Computed values

We ran LAK on r²SCAN geometries on an O atom (bonded to 3 In and 1 Zn; 3.01 Å from the defect) at interstitial H (charge +1; as a hydroxyl; nearest metals In at 2.6 Å, In at 2.6 Å, In at 2.7 Å, Ga at 2.8 Å and Ga at 2.9 Å) in amorphous multicomponent oxide with In, Ga and Zn cations in a mole ratio of 3:1:2 (remark: such values missed their lab check; a learned potential made the glass) and found that its quadrupole coupling C_Q of ¹⁷O is 2.07 MHz.
When the reaction H2(g) + F* → H* + HF(g) (exchange with a surface group; the two bonds swap partners) at a surface Si atom on F-covered Si(001)-2×1 (2.36 nm² cell) is calculated with ωB97M-V//r²SCAN+rVV10 (remark: not checked against measurements), the adsorption energy before reaction (negative if bound) is -0.08 eV, the reaction energy (from the separated reactants to the separated products) is 0.84 eV, the reaction energy (from the separated reactants to the adsorbed products, before desorption) is 0.45 eV and the desorption energy of the gaseous product is 0.39 eV.
When the reaction cyclo[CCCH(O)CHCHCH]* → CCHCHCHCH(C)O* on Ru(10-15) is calculated with harmonic transition-state theory on RPBE//rev-vdW-DF2, the log10 of the forward rate constant in s⁻¹ (200 °C) is 6.2, the log10 of the forward rate constant in s⁻¹ (300 °C) is 7.4, the log10 of the forward rate constant in s⁻¹ (400 °C) is 8.3 and the log10 of the backward rate constant in s⁻¹ (300 °C) is 2.7.
When the gas-phase dissociation Al(SiH3)Cl → AlCl + SiH3 is calculated with B2GP-PLYP-D3(BJ)//ωB97X-D3(BJ) (remark: not checked against measurements), the bond dissociation energy at 0 K is 1.03 eV.